formula & symmetry & functional & remark & result \\
\hline
orthorhombic LiLa$_{4}$RhO$_{8}$ & #65 & r2SCAN & - & maximum local magnetic moment 1.05 μB; magnetic polarization J 0.00 T; min(E$_{non}$-FM) − E$_{FM}$ -12 meV per magnetic atom \\
tetragonal RuCu$_{2}$Zn$_{5}$ & #139 & r2SCAN & the magnetic order is undecided & maximum local magnetic moment 0.71 μB; magnetic polarization J 0.10 T; unsigned degree of spin polarisation at E$_{F}$ 17 %; min(E$_{non}$-FM) − E$_{FM}$ 8 meV per magnetic atom \\
rhombohedral Nb$_{6}$Cr$_{7}$ & #166 & r2SCAN & the magnetic order is undecided & maximum local magnetic moment 1.23 μB; magnetic polarization J 0.02 T; unsigned degree of spin polarisation at E$_{F}$ 2 %; min(E$_{non}$-FM) − E$_{FM}$ -3 meV per magnetic atom \\
triclinic CrIrSb$_{4}$C$_{6}$O$_{6}$F$_{26}$ & #1 & r2SCAN+rVV10 & the magnetic order is undecided & maximum local magnetic moment 2.12 μB; magnetic polarization J 0.05 T; min(E$_{non}$-FM) − E$_{FM}$ 0.0 meV per magnetic atom \\
Cu16Mg8FeSn7Te32 & I-42m & r2SCAN+rVV10 & - & maximum local magnetic moment 3.51 μB; magnetic polarization J 0.03 T; unsigned degree of spin polarisation at E$_{F}$ 65 %; min(E$_{non}$-FM) − E$_{FM}$ 10 meV per magnetic atom \\
monoclinic Ba(O$_{2}$)$_{2}$ & #15 & r2SCAN & the magnetic order is undecided & maximum local magnetic moment 0.42 μB; magnetic polarization J 0.32 T; unsigned degree of spin polarisation at E$_{F}$ 100 %; min(E$_{non}$-FM) − E$_{FM}$ 3 meV per magnetic atom \\
tetragonal NdZrSb & #139 & r2SCAN & 4f moments left out; the magnetic order is undecided & maximum local magnetic moment 0.22 μB; magnetic polarization J 0.06 T; unsigned degree of spin polarisation at E$_{F}$ 23 %; min(E$_{non}$-FM) − E$_{FM}$ 0.0 meV per magnetic atom \\
monoclinic Sc$_{8}$C$_{4}$N & #12 & r2SCAN & - & maximum local magnetic moment 0.04 μB; magnetic polarization J 0.06 T; unsigned degree of spin polarisation at E$_{F}$ 50 % \\
Na2NiCrF7 & Imma & r2SCAN+U & the magnetic order is undecided & maximum local magnetic moment 2.40 μB; magnetic polarization J 0.09 T; min(E$_{non}$-FM) − E$_{FM}$ -5 meV per magnetic atom \\
rhombohedral Ag$_{6}$HfF$_{12}$ & #148 & r2SCAN+rVV10 & the magnetic order is undecided & maximum local magnetic moment 0.22 μB; magnetic polarization J 0.08 T; unsigned degree of spin polarisation at E$_{F}$ 100 %; min(E$_{non}$-FM) − E$_{FM}$ 5 meV per magnetic atom \\
trigonal BaSrFe$_{4}$O$_{8}$ & #162 & r2SCAN+U & - & maximum local magnetic moment 3.65 μB; magnetic polarization J 0.00 T; min(E$_{non}$-FM) − E$_{FM}$ -322 meV per magnetic atom \\
tetragonal Ca$_{2}$MnF$_{6}$ & #136 & r2SCAN+U+rVV10 & the magnetic order is undecided & maximum local magnetic moment 4.27 μB; magnetic polarization J 0.44 T; min(E$_{non}$-FM) − E$_{FM}$ 0.0 meV per magnetic atom \\